Simulation summary

r²SCAN+rVV10 predicts that Pd3Ge [I4/mcm] has a width of the photon-energy interval showing hyperbolic behaviour of 0.00 eV, a chroma in the L*a*b* color space of 5, a lightness in CIE L*a*b* colour space of 83, an a* of -2, a CIELAB b* of 5 and a minimum plasma frequency over polarization directions of 2.09 eV. r²SCAN+rVV10 gives Y5Cu2Te2 [Cmce, No. 64] a width of the photon-energy interval showing hyperbolic behaviour of 0.00 eV, a chroma in the L*a*b* color space of 17, a lightness in CIE L*a*b* colour space of 64, an a* of 15, a CIELAB b* of 8 and a minimum plasma frequency over polarization directions of 1.04 eV. DFT-r2SCAN gives HoNiSn [Pnma, No. 62] a width of the photon-energy interval showing hyperbolic behaviour of 0.00 eV, a chroma in the L*a*b* color space of 4, a lightness in CIE L*a*b* colour space of 72, an a* of 4, a CIELAB b* of 1 and a minimum plasma frequency over polarization directions of 3.20 eV. DFT-r2SCAN predicts that NbCr2 [P63/mmc, No. 194] has a width of the photon-energy interval showing hyperbolic behaviour of 0.00 eV, a chroma in the L*a*b* color space of 2, a lightness in CIE L*a*b* colour space of 83.2, an a* of -1, a CIELAB b* of -1 and a minimum plasma frequency over polarization directions of 2.95 eV.